Simulation summary

We ran PBEsol ΔSCF on r2SCAN+rVV10 geometries on a Hf atom (in Cl2HHfO; bonded to O and 2 Cl, and to 2 O of the surface) of the adsorbed product of the step O-HfCl3* + H2O → O-HfCl2(OH)* + HCl (earlier: HfCl4 binds at O-H and loses Cl as HCl) on amorphous HfO2 with a surface OH density of 6.7 nm⁻² (adsorbed at an areal density of 0.84/nm²) (remark: not checked against measurements; one small patch, and a learned potential made the glass; the product may have lower forms; less sure for a transition metal in a compound) and found that its EB(Hf 4f7/2) − EB(Hf 4f7/2 of Hf bonded to 4 Cl in gas-phase HfCl4) is -2.99 eV.